Calculations on monolayer WSe2 under 3% of biaxial tension with HSE06+D3(BJ)//r2SCAN+rVV10 (remark: a thin slab's edges, which may be those of its other face) yield a valence band maximum relative to the vacuum level of -5.61 eV and a conduction band minimum relative to the vacuum level of -3.97 eV.

Calculations on Si(100)-(2×1), with one OH and one H on each dimer, and every OH on the same side of the row with HSE06+D3(BJ)//r2SCAN+rVV10 (remark: a thin slab's edges, which may be those of its other face) yield a valence band maximum relative to the vacuum level of -5.15 eV and a conduction band minimum relative to the vacuum level of -3.41 eV.